DFT results

gaseous Ti(SH) (name: (sulfanyl)titanium) was studied in ωB97M-V//ωB97X-D3(BJ), where its Ti(4s) character of the attached electron's orbital at the anion's equilibrium geometry equals 77 %, its Ti(3d) character of the attached electron's orbital at the anion's equilibrium geometry equals 5 %, its contribution from outside the free atoms' occupied shells to the extra electron's orbital in the optimised anion equals 14 % and its root-mean-square radius of the excess electron's orbital at the optimized anion geometry equals 2.6 Å.